First-principles data

beta-chromium arsenate, O 1s XPS peak, reference: IrO2, in space group 136 / r2SCAN meta-GGA / binding energy from the valence band top 529.91 eV / binding energy shift -0.09 eV / initial state part of the shift -1.80 eV / screening part of the shift 1.71 eV
Rb2GeSi3O9 (P63/m) / r2SCAN meta-GGA / nearest neighbours (Si–O) 1.60 Å / nearest neighbours (Ge–O) 1.88 Å / nearest neighbours (Rb–O) 2.91 Å
hexagonal ZnS (zinc sulfide) (P63mc, no. 186) / r2SCAN meta-GGA / mean phonon frequency (Zn) 152 cm-1 / mean phonon frequency (S) 275 cm-1
ScPSe2S2 (P-1) / r²SCAN+rVV10 / mean on site force constant (Sc) 123 N/m / mean on site force constant (P) 335 N/m / mean on site force constant (Se) 129 N/m / mean on site force constant (S) 155 N/m
cubic In3GaSb4 (P-43m, no. 215), at a temperature of 300 K / r²SCAN+rVV10 / median free path (heat carriers) 190 nm / median speed (heat carriers) 1.9 km/s / median lifetime (heat carriers) 100 ps
orthorhombic SrZrSe3 (strontium zirconium selenide) (Pnma, no. 62), at a temperature of 600 K / r²SCAN+rVV10 / median speed (heat carriers along the best direction) 1.6 km/s / median lifetime (heat carriers along the best direction) 2.0 ps
cubic La6Mg23Sb (Fm-3m, no. 225), Sb 3d XPS peak, reference: antimony, in space group 166 / r2SCAN meta-GGA / binding energy from the Fermi level 527.08 eV / binding energy shift -1.12 eV / initial state part of the shift -1.29 eV / screening part of the shift 0.17 eV
monoclinic BiScO3 (bismuth scandate) (C2/m, no. 12) / r2SCAN meta-GGA / energy above hull 38 meV/atom / cohesive energy 5.50 eV/atom / density 7.01 g/cm³ / formation energy with spin-orbit coupling -2.443 eV/atom
hexagonal Mg2Sn3O8 (P63mc, no. 186) / r2SCAN meta-GGA / largest longitudinal e 0.60 C/m² / largest longitudinal d 5.6 pC/N / largest shear d 5.1 pC/N / size of hydrostatic d 3.0 pC/N / largest longitudinal g 71.4 mV m/N / largest thickness coupling k2 3.2 %
tetragonal Mg2HgCdS4 (I-42m, no. 121) / r2SCAN meta-GGA / strongest infrared line 343 cm-1 / strongest infrared line's intensity 881 km/mol / total infrared intensity 2771 km/mol / highest polar longitudinal frequency 385 cm-1
triclinic Sc2S3 (scandium(III) sulfide) (P-1, no. 2), electrons as charge carriers / r²SCAN + SOC / highest power factor over relaxation time (300 K) 19 ×10¹⁰ W/(m K² s) / highest power factor over relaxation time (600 K) 32 ×10¹⁰ W/(m K² s) / highest power factor over relaxation time (900 K) 43 ×10¹⁰ W/(m K² s)
tetragonal AgCd2AlO4 (I-42m, no. 121) / r²SCAN + SOC (remark: The undoped crystal's own electrons and holes change the coefficient by 10 μV/K or more up to 10¹⁸ per cm³ at 300 K, up to 10²⁰ at 600 K and up to 10²⁰ at 900 K, and the second set's often at heavier doping and lower temperature too. Those values, of which some even have their sign reversed, hang on the gap, and on giving electrons and holes the same relaxation time. r2SCAN usually makes a gap too narrow. HSE06 gives these bands a gap of 1.34 eV) / undoped Seebeck coefficient with scattering by density of states (300 K) -367 μV/K / undoped Seebeck coefficient with scattering by density of states (600 K) -177 μV/K / undoped Seebeck coefficient with scattering by density of states (900 K) -127 μV/K